1. BaMgGeBi (space group I4/mmm): r²SCAN+rVV10, from the optical spectrum plasma frequency ωp of the free electrons 4.74 eV
2. cubic PrB6 (space group Pm-3m): PBEsol thermal pressure coefficient at 300 K (PBEsol) 3.41 MPa/K